Computed values

Calculations on rhombohedral Ba$_{4}$LaMn$_{3}$O$_{12}$ in R-3m with r²SCAN+U yield a root-mean-square displacement of Ba along one axis at 0 K of 0.039 angstrom, a root-mean-square displacement of La along one axis at 0 K of 0.033 angstrom, a root-mean-square displacement of Mn along one axis at 0 K of 0.037 angstrom and a root-mean-square displacement of O along one axis at 0 K of 0.064 angstrom.
Calculations on electrons in AgGa2AsSe2 in I-4m2 with r²SCAN+SOC (remark: The undoped crystal's own electrons and holes change the coefficient by 10 μV/K or more up to 10¹⁸ per cm³ at 600 K and up to 10¹⁸ at 900 K, and the second set's often at heavier doping and lower temperature too. Those values hang on the gap, and on giving electrons and holes the same relaxation time. r2SCAN usually makes a gap too narrow. HSE06 gives these bands a gap of 0.84 eV) yield a thermoelectric power at room temperature and a carrier density of 1e+18 cm⁻³ of -172 μV/K and a thermoelectric power at room temperature and a carrier density of 1e+19 cm⁻³ of -58 μV/K.